{"formula": "AgGaAl5", "sg": "P4/mmm", "case": "neutral silver vacancy, 28-atom supercell", "xc": "GGA-PBEsol", "electronic DOS in a window of about ±0.4 eV centered on the Fermi energy [states/eV per atom]": 0.419}
{"formula": "Y2ZnAl", "sg": "Fm-3m", "case": "neutral Al vacancy, 32-atom cell", "xc": "GGA-PBEsol", "electronic DOS in a window of about ±0.4 eV centered on the Fermi energy [states/eV per atom]": 0.774}
{"formula": "Y2Sc4Ge3O2", "sg": "I4/mmm", "xc": "HSE", "electronic DOS in a window of about ±0.4 eV centered on the Fermi energy [states/eV per atom]": 0.413}
{"formula": "V3Ru", "sg": "Cmcm", "case": "tantalum-on-vanadium substitution (site 1 of 2), x_Ta = 16.7%", "xc": "r²SCAN", "electronic DOS in a window of about ±0.4 eV centered on the Fermi energy [states/eV per atom]": 0.650}
{"formula": "In5SnSe6", "sg": "P-1", "case": "dopants close together", "xc": "GGA-PBEsol", "electronic DOS in a window of about ±0.4 eV centered on the Fermi energy [states/eV per atom]": 0.114}
{"formula": "Pt3SeS3Te2", "sg": "P3m1", "case": "neutral sulfur interstitial, 36-atom supercell", "xc": "rVV10", "electronic DOS in a window of about ±0.4 eV centered on the Fermi energy [states/eV per atom]": 0.358}
{"formula": "Pd3Ni3GeSi5", "sg": "P4mm", "case": "platinum-on-nickel substitution (site 2 of 3), 1 out of 12", "xc": "GGA-PBEsol", "electronic DOS in a window of about ±0.4 eV centered on the Fermi energy [states/eV per atom]": 0.305}
{"formula": "HfNb4MoN6", "sg": "R3", "case": "carbon-on-nitrogen substitution (site 1 of 2), x_C = 8.33%", "xc": "GGA-PBEsol", "electronic DOS in a window of about ±0.4 eV centered on the Fermi energy [states/eV per atom]": 0.259}